{"compound": "SiSF8", "space_group": "R3m", "method": "BSE on r2SCAN", "X-ray linear dichroism (XLD) at the sulfur K edge [Mb]": 2.10, "E_CBM − E_peak for the first S K-edge XANES peak (BSE) [eV]": 7.9}
{"compound": "trifluorosulfonium tetrafluoroborate", "space_group": "P63mc, #186", "method": "BSE on r2SCAN", "X-ray linear dichroism (XLD) at the sulfur K edge [Mb]": 2.12, "E_CBM − E_peak for the first S K-edge XANES peak (BSE) [eV]": 8.1}